Calculated properties

When the etch step (*C)3SiH + CH3(g) → (*C)3Si• + CH4(g) (CH3• taking H) on 4H-SiC(0001), with one H on each top Si atom (0.98 nm² cell) is calculated with HSE06-D3(BJ)//r2SCAN+rVV10 (remark: on the hexagonally stacked one of this polytype's two terraces), the calculated electronic gap of the starting thin slab model, counting surface states is 3.44 eV, the slab HOMO energy vs. vacuum before the reaction step is -6.51 eV, the lowest unoccupied orbital energy of the initial slab on the absolute vacuum scale is -3.07 eV, the calculated gap between the highest occupied and lowest unoccupied levels of the thin slab at the TS, including surface states is 2.13 eV, the calculated E_LUMO − E_HOMO of the reacted thin slab (surface states counted, any gas product removed) is 2.21 eV and the slab HOMO energy vs. vacuum after reaction, with any gas-phase product removed is -5.64 eV.